Simulation summary

According to DFT-PBEsol, tetragonal intermetallic MgAu2Zn (space group P4/mmm, No. 123) has a Debye temperature from elastic constants of 204.3 K. According to DFT-HSE06, tetragonal europium iron germanide (EuFeGe3) (space group I4mm, No. 107) (remark: doubtful) has an average volume per atom of 20 Å^3/atom.